First-principles data

1. isolated Pb adatom on Cu(110): PBEsol (remark: the same calculation in r2SCAN+rVV10 missed its lab check on barriers) ΔE<sub>hop</sub>, easy direction 0.212 eV, E<sub>d</sub> (hopping, second easiest direction) 1.082 eV, barrier for replacement of a surface-layer atom by the adatom (exchange process) 0.426 eV
2. one Co adatom on strained Al(111) (ε<sub>xx</sub> = ε<sub>yy</sub> = +3%): r2SCAN+rVV10 (remark: not checked against measurements; the adatom is metastable, as it's lower once it enters or rearranges the surface; it's partly embedded in the top layer) ΔE<sub>hop</sub>, easy direction 0.311 eV
3. isolated C adatom on Rh(110): RPBE (remark: the same calculation in r2SCAN+rVV10 missed its lab check on barriers) ΔE<sub>hop</sub>, easy direction 0.855 eV, E<sub>d</sub> (hopping, second easiest direction) 0.855 eV
4. isolated Cu atom on Pt(111) precovered with 1/4 monolayer of C: PBEsol (remark: not checked against measurements; the added element's arrangement is assumed) ΔE<sub>hop</sub>, easy direction 0.578 eV